{"compound": "Fe3Mn2Ge3", "space_group": "R-3m, rhombohedral", "method": "GGA-PBEsol", "remark": "doubtful", "energy of formation [eV/atom]": -0.15}
{"compound": "Co2Lu4Mg3", "space_group": "P2/m, monoclinic", "method": "optB88-vdW", "remark": "doubtful: it includes the strain energy of another functional's geometry", "energy of formation [eV/atom]": -0.19}
{"compound": "Pt2Fe", "space_group": "P63/mmc, hexagonal", "method": "LDA", "remark": "doubtful: it includes the strain energy of another functional's geometry", "energy of formation [eV/atom]": -0.04}
{"compound": "CaMg5Cu2", "space_group": "Immm", "method": "r²SCAN", "energy of formation [eV/atom]": -0.05}
{"compound": "Nb2Hf3C3N2", "space_group": "I4/mmm, tetragonal", "method": "r²SCAN", "energy of formation [eV/atom]": -1.29}
{"compound": "AuPt", "space_group": "Cmmm, orthorhombic", "method": "r2SCAN+SOC", "energy of formation [eV/atom]": 0.04}
{"compound": "PtCu4", "space_group": "I4/m", "method": "optB88-vdW", "remark": "doubtful: it includes the strain energy of another functional's geometry", "energy of formation [eV/atom]": -0.08}
{"compound": "Sn6PbGeSi4", "space_group": "C222", "method": "r²SCAN", "energy of formation [eV/atom]": 0.16}
{"compound": "Pd4Cd5", "space_group": "I4/mmm", "method": "MS-PBEl", "remark": "doubtful: it includes the strain energy of another functional's geometry", "energy of formation [eV/atom]": -0.29}
{"compound": "CdBa2Sb2", "space_group": "Ibam, orthorhombic", "method": "r2SCAN+D3(BJ)", "remark": "doubtful: it includes the strain energy of another functional's geometry", "energy of formation [eV/atom]": -1.06}
{"compound": "Hf2TiN", "space_group": "Immm", "method": "r²SCAN", "energy of formation [eV/atom]": -1.03}
{"compound": "ZrSr6O8", "space_group": "Fm-3m, cubic", "method": "HSE", "energy of formation [eV/atom]": -3.01}
{"compound": "Y5SiTe5", "space_group": "C2/m, monoclinic", "method": "r2SCAN+SOC", "remark": "doubtful: it includes the strain energy of another functional's geometry", "energy of formation [eV/atom]": -1.57}
{"compound": "majindeite (Mo3Mg2O8)", "method": "revTPSS", "remark": "doubtful: it includes the strain energy of another functional's geometry", "energy of formation [eV/atom]": -2.16}
{"compound": "AgNiPt4", "space_group": "P4/mmm, tetragonal", "method": "GGA-PBEsol", "energy of formation [eV/atom]": -0.02}
{"compound": "Zn4Pt4Rh3IrSc4", "space_group": "P-43m, cubic", "method": "r²SCAN", "energy of formation [eV/atom]": -0.91}
{"compound": "SnZr4SiGe2", "space_group": "Cm, monoclinic", "method": "PET-OMat-S (machine-learned potential)", "energy of formation [eV/atom]": -0.72}
{"compound": "NbMnZn2O6", "space_group": "P1, triclinic", "method": "TM", "remark": "doubtful: it includes the strain energy of another functional's geometry", "energy of formation [eV/atom]": -1.95}
{"compound": "Sr2Cu2CoO2S2", "space_group": "I4/mmm", "method": "HSE", "remark": "doubtful: it includes the strain energy of another functional's geometry", "energy of formation [eV/atom]": -1.52}
{"compound": "ZnInLaTe2Se", "space_group": "Pm, monoclinic", "method": "MACE-MPA-0 (machine-learned potential)", "energy of formation [eV/atom]": -0.93}
{"compound": "SnIrRuMg", "space_group": "F-43m, cubic", "method": "r²SCAN", "energy of formation [eV/atom]": -0.33}
{"compound": "GaTi6C", "space_group": "R-3, rhombohedral", "method": "vdW-DF2", "remark": "doubtful: it includes the strain energy of another functional's geometry", "energy of formation [eV/atom]": -0.27}
{"compound": "Ni2Nb", "space_group": "I4/mmm, tetragonal", "method": "LDA", "remark": "doubtful: it includes the strain energy of another functional's geometry", "energy of formation [eV/atom]": -0.25}
{"compound": "CoNi3Cu2", "space_group": "P3m1", "method": "HSE", "remark": "doubtful: it includes the strain energy of another functional's geometry", "energy of formation [eV/atom]": -0.01}
{"compound": "Ga3ZnCa", "space_group": "I-4m2, tetragonal", "method": "LDA", "remark": "doubtful: it includes the strain energy of another functional's geometry", "energy of formation [eV/atom]": -0.41}
{"compound": "Zr4O4TeS3", "space_group": "I4mm", "method": "r2SCAN+D3(BJ)", "energy of formation [eV/atom]": -2.70}
{"compound": "Al3Co2Ti3", "space_group": "P-62m, hexagonal", "method": "WC", "remark": "doubtful: it includes the strain energy of another functional's geometry", "energy of formation [eV/atom]": -0.49}
{"compound": "TiRu3RhAl3", "space_group": "P4mm", "method": "GGA-PBEsol", "energy of formation [eV/atom]": -0.77}
{"compound": "lead iron tantalate (Pb2FeTaO6)", "space_group": "I4/m, tetragonal", "method": "r²SCAN", "remark": "not the ground state", "energy of formation [eV/atom]": -2.02}
{"compound": "FeMn", "space_group": "P-3m1, trigonal", "method": "GGA-PBEsol", "energy of formation [eV/atom]": 0.03}
{"compound": "In2Cu6Au", "space_group": "C2/m, monoclinic", "method": "LDA", "energy of formation [eV/atom]": 0.01}
{"compound": "AuBa2O4", "space_group": "I4/mmm, tetragonal", "method": "r2SCAN+D3(BJ)", "remark": "doubtful: it includes the strain energy of another functional's geometry", "energy of formation [eV/atom]": -1.91}